- Ba4Ge3S9Cl2 (P63): r²SCAN+rVV10 calculated rate of change of the minimum vertical gap with the natural logarithm of volume 0.33 eV, bulk modulus (K) 28.9 GPa